Within r2SCAN+rVV10, a free-standing (001) film of 6 cation layers cut from polar orthorhombic (Pca21) ZrO2 (polar axis c, with 1 NH3 taken up on each face per 27 Å² cell, faces named by its polarization as cut) (remark: not checked against measurements; the film left that phase as it relaxed, and what it became depends on the search) is found to have a change from the bulk in the spacing between cation layers 1 and 2 (counted from the polarization's positive face) of -10.1 %, a change from the bulk in the spacing between cation layers 2 and 3 (counted from the polarization's positive face) of 12.1 %, a change from the bulk in the spacing between cation layers 3 and 4 (counted from the polarization's positive face) of -9.0 %, a change from the bulk in the spacing between cation layers 4 and 5 (counted from the polarization's positive face) of 12.1 % and a change from the bulk in the spacing between cation layers 5 and 6 (counted from the polarization's positive face) of -10.1 %.